Crystal; System; Functional; Shortest V-H distance [Å]; H-V-H angle [degrees]
gaseous VH2⁺; quintet, rearranged, cation of: vanadium dihydride; ωB97X-D3(BJ); 2.091; 21